formula  space group  system  functional  remark  result
cubic diamond (carbon)  -  substitutional Au impurity (Au_C), global-minimum configuration found for each charge state  r2SCAN  the spin is unsure  relaxation volume (charge -1, Fermi level at the valence band top) 16.4 Å³; relaxation volume (charge -1, Fermi level at the conduction band bottom) 15.6 Å³; slope of the formation energy with tensile biaxial strain in the (001) plane (charge -1, Fermi level at the valence band top) -823 meV/%; slope of the formation energy with tensile strain under uniaxial stress along [110] (charge -1, Fermi level at the valence band top, minimum over orientations) -434 meV/%; slope of the formation energy with tensile strain under uniaxial stress along [110] (charge -1, Fermi level at the valence band top, maximum over orientations) -378 meV/%
gas-phase reaction Co(EtCp)2 → Co(EtCp) + EtCp  -  -  r2SCAN+rVV10//PBE0-D3(BJ)  not checked against measurements; a ground state's spin is unsure  reaction enthalpy at 298 K 395.9 kJ/mol
layered hexagonal (held flat) GaN with Ca on 8.33% of the cation sites and Ta on 4.17% of the cation sites  -  stress-free, one quasi-random Ga42Ca4Ta2N48 cell  LDA  not checked against measurements  lattice constant a 3.352 Å; lattice constant c 4.630 Å
SrTiO3 in the perovskite structure with 1 La and 1 Al substituting for Sr and Ti, respectively, per 4 f.u.  -  stress-free P2 cell, most stable ordering found, pseudocubic frame with a ≤ b ≤ c  PBEsol on r2SCAN+rVV10 geometries  this method missed its lab check  optical permittivity along a 5.78; optical permittivity along b 5.66; optical permittivity along c 5.73
Si0.5Ge0.5(100)-(2×1), with one Cl on each dimer atom  -  etch step (*Si)2GeCl2 + HCl(g) → (*Si)GeCl3 + *SiH (HCl breaking the Ge-Si back bond; once the site has reacted with 1 Cl2), initial first coordination shell of one Ge: Cl at 2.14, 2.24 Å and Si at 2.37, 2.46 Å, in-plane cell area 1.22 nm²  HSE06-D3(BJ)//r2SCAN+rVV10  not checked against measurements; includes the strain of a crowded layer; one random arrangement of the alloy  adsorption energy before reaction (negative if bound) -0.20 eV; reaction energy (from the separated reactants to the product) -0.77 eV
AlN (aluminum nitride)  #186  WZ, [10-11] tension, other σij = 0  PBEsol  -  true tensile stress (at 15% tensile strain) 37.4 GPa; true tensile stress (at 17.5% tensile strain) 41.0 GPa; true tensile stress (at 20% tensile strain) 43.1 GPa; true tensile stress (at 21.2% tensile strain) 43.6 GPa; true tensile stress (at 21.9% tensile strain) 43.1 GPa; true tensile stress (at 22.5% tensile strain) 42.8 GPa
amorphous Al2SiO5  -  one N2 molecule, at one cell's lowest site, centred 2.6 Å from the nearest atom of the undisturbed glass, closest contact N to O 2.67 Å, at rest  r2SCAN+rVV10  a learned potential made the glass  harmonic wavenumber of the guest with the glass held still (highest mode) 2480 cm-1; harmonic wavenumber of the guest with the glass held still (2nd highest mode) 240 cm-1; harmonic wavenumber of the guest with the glass held still (3rd highest mode) 210 cm-1; harmonic wavenumber of the guest with the glass held still (4th highest mode) 130 cm-1; harmonic wavenumber of the guest with the glass held still (5th highest mode) 120 cm-1; harmonic wavenumber of the guest with the glass held still (6th highest mode) 90 cm-1
sinoite (disilicon dinitride oxide)  -  H–H defect pair (H_i–H_i), charge 0, atom: O with 2 Si at 1.62 Å, 2.3 Å from the defect  HSE06 ΔSCF on r2SCAN geometries  such values missed their lab check  core-level O 1s binding-energy shift (relative to the perfect crystal) -0.11 eV
bare Au(111) surface  -  ordered monolayer of the thiol C8H18S (R-SH → RS* + ½ H2, R = octyl), molecules packed at 4.58 per nm², 1 to a cell  optB88-vdW on rev-vdW-DF2 geometries  this kind of calculation missed its lab check; without the metal adatoms that real thiolates bind; such changes were mostly too negative; noisy by about 0.05 eV; without the herringbone reconstruction  change in work function on coating -1.40 eV
Al–Cl bond cleavage in Al(CH3CH(CH2)CH3)Cl* to give Al(CH3CH(CH2)CH3)* and Cl* on Al-terminated RuAl(100)  -  -  harmonic transition-state theory on rev-vdW-DF2  this method missed its lab check on barriers  log10 of the forward rate constant in s⁻¹ (200 °C) 7.0; log10 of the forward rate constant in s⁻¹ (300 °C) 8.0; log10 of the forward rate constant in s⁻¹ (400 °C) 8.8; log10 of the backward rate constant in s⁻¹ (300 °C, per site at unit coverages) 11.3
O interstitial in amorphous In-Ga-O (In:Ga = 1:2)  -  at a site where it rests at charge 0 as a peroxide ion, with O bonded to Ga at 2.01 Å, Ga at 2.10 Å, In at 2.45 Å, and O bonded to Ga at 1.94 Å, In at 2.33 Å  HISS  a learned potential made the glass; not checked against measurements, and a related check on crystals missed; one site in one model  transition level below conduction band (0/-2) 1.59 eV; transition level above valence band (0/-2) 2.36 eV
gas-phase reaction TaF3Cl2 → TaF2Cl2 + F  -  -  a collision-limit estimate on r2SCAN-D4//PBE0-D3(BJ)  not checked against measurements  log10 of an upper bound on the high-pressure rate constant in s⁻¹ (200 °C) -44.3; log10 of an upper bound on the high-pressure rate constant in s⁻¹ (300 °C) -33.6; log10 of an upper bound on the high-pressure rate constant in s⁻¹ (400 °C) -26.0
vacant O site near the interface of (001)-oriented monoclinic ZrO2 on amorphous SiO2  -  1.5 Å into the monoclinic ZrO2 from interface 1, at a site bonded to 3 Zr, Fermi level at the VBM of monoclinic ZrO2, against O2 molecules  HSE06  one site in one model; includes a wider rearrangement of the stack; not checked against measurements  formation energy (charge +2) -0.90 eV
(110)-oriented SrTiO3/CaHfO3 perovskite superlattice  -  1 and 1 cation planes in turn, stress-free, space group Ccc2, pseudocubic axes a ≤ b, single domain at 0 K and fixed strain  r2SCAN+rVV10 with PBEsol's Born charges and ε∞  this method missed its lab check; the cell is polar, so this may be a frozen ferroelectric's response; omits the quantum motion that keeps real SrTiO3 non-polar  permittivity between fields of ±1 MV/cm (normal to the layers) 41.7; polarization induced by 1 MV/cm (normal to the layers) 3.60 μC/cm²; energy density stored at 1 MV/cm (normal to the layers) 1.80 J/cm³
amorphous InGaZnO4 of low density (5.24 g/cm³)  -  H atom (neighbours Zn at 1.81 Å (which has 3 O), In at 1.97 Å (4 O); nearest O at 2.79 and 2.97 Å) at an O vacancy holding one H (charge +1; as H on metal; the missing O was bonded to 1 In, 1 Ga and 1 Zn; nearest metals Zn at 1.9 Å, In at 2.2 Å, Zn at 2.7 Å, Ga at 2.9 Å and In at 3.2 Å)  HSE06 on r2SCAN geometries  such values missed their lab check, which had only other elements; a learned potential made the glass  quadrupole coupling C_Q of ²H 0.056 MHz; field-gradient asymmetry η 0.07
wurtzite Al0.67Sc0.33N(0001) capacitor with short-circuited Ta(110) electrodes  -  8 cation planes thick, ordered alloy with zigzag chains of the rarer cation, bcc Ta strained to fit the film, single domain, planes counted from the interface that the polarization points away from  r2SCAN+rVV10  not checked against measurements; the electrode is strained by up to 5.2%; an interface reacted  mean cation Bader charge in cation plane 7 2.22 e; mean cation Bader charge in cation plane 8 1.82 e
a-InGaZnO (In:Ga:Zn = 4:2:3)  -  O atom (bonded to 2 In, 1 Ga and 1 Zn; to 2 In, 2 Ga and 1 Zn without the defect; 2.35 Å from the defect) at an O vacancy (charge 0; the missing O was bonded to 2 In and 1 Ga; nearest metals Ga at 1.4 Å, In at 1.8 Å, In at 2.3 Å, Zn at 2.7 Å and Zn at 3.4 Å)  LAK on r2SCAN geometries  such values missed their lab check; a learned potential made the glass  quadrupole coupling C_Q of ¹⁷O 2.24 MHz
initially bare anatase TiO2(101), after adsorbing 5.2 HF per nm²  -  1.16 nm² cell  r2SCAN+rVV10  -  highest occupied level of the slab (relative to vacuum) -7.85 eV; lowest unoccupied level of the slab (relative to vacuum) -5.11 eV
diamond cubic Si  Fd-3m  Te on Si's site next to a vacancy of Si, charge -1, spin 1/2, about Cs symmetry, nucleus: Si with 3 Si at 2.35 to 2.36 Å and 1 Te at 2.62 Å, 4.52 Å from the atom with the most spin, mean of 2 alike  HSE06  the isotropic part lacks core polarization  principal ²⁹Si hyperfine value (smallest in size) -5.74 MHz; principal ²⁹Si hyperfine value (middle in size) -5.91 MHz; principal ²⁹Si hyperfine value (largest in size) -15.4 MHz
layer of adsorbed C2H5C5H4 on a Rh(111) slab  -  1.01 nm² surface supercell  rev-vdW-DF2  not checked against measurements; a forced packing, past saturation  mean formation energy per adsorbate (4.0 per nm², against CH4(g) and H2(g)) 5.87 eV
fragmentation pathway [HfCl2Br]⁺ → HfCl2 + [Br]⁺ (gas phase)  -  -  ωB97M-V//ωB97X-D3(BJ)  not checked against measurements  dissociation energy at 0 K 8.26 eV
NF3 adsorbed on bare Pt(111)  -  coverage 0.94 per nm², reacted: split into NF (on Pt) and 2 × F (on Pt), 2 F-N bonds opened  rev-vdW-DF2  the same calculation in r2SCAN+rVV10 missed its lab check; other products may be lower  reactive adsorption energy from the gas (negative if exothermic) -1.52 eV
the gas-phase dissociation GeHMe2Cl⁺ → GeHMe2⁺ + Cl  -  -  ωB97M-V//ωB97X-D3(BJ)  not checked against measurements  dissociation energy at 0 K 1.24 eV
a-InGaZnO (In:Ga:Zn = 4:1:1)  -  In atom (bonded to 5 O at 2.09 to 2.16 Å), pristine structure from quench run 1  HSE06 on r2SCAN geometries  such values missed their lab check, which had only other elements; a learned potential made the glass  quadrupole coupling C_Q of ¹¹⁵In 186 MHz